{"formula": "a free-standing (010) film of 2 cation layers cut from polar orthorhombic (Pca21) ZrO2", "case": "polar axis c, in-plane lattice relaxed, with areas as cut, bare", "xc": "LDA on r2SCAN+rVV10 geometries", "remark": "not checked against measurements", "bulk energy of the parent phase with respect to monoclinic P21/c bulk [meV per cation]": 40.1}
{"formula": "free-standing slab model of the (110) surface of polar orthorhombic Pmn2_1 HfO₂ containing 5 cation layers", "case": "indexed on a 3.4 × 5.1 × 3.8 Å cell, in-plane lattice relaxed, with areas as cut, bare", "xc": "LDA on r2SCAN+rVV10 geometries", "remark": "not checked against measurements", "bulk energy of the parent phase with respect to monoclinic P21/c bulk [meV per cation]": 101.0}
{"formula": "free-standing (111) slab of polar orthorhombic (Pca21) Hf₀.₅Zr₀.₅O₂ with 5 cation layers", "case": "polar axis c, Hf and Zr in alternate planes, with 4 × (O replaced by NH) on each face per 45 Å² cell", "xc": "LDA on r2SCAN+rVV10 geometries", "remark": "not checked against measurements", "bulk energy of the parent phase with respect to monoclinic P21/c bulk [meV per cation]": 43.3}